Computed values

| Crystal | Case | Method | Remark | Interaction energy (0.8 Å apart) [eV] | Interaction energy (0.9 Å apart) [eV] | Interaction energy (1 Å apart) [eV] |
|---|---|---|---|---|---|---|
| isolated neutral Sr–Pb diatomic system | state: lowest found, energy reference: free atoms | scalar-relativistic ωB97M-V | not checked against measurements | 721.2 | 447.2 | 285.4 |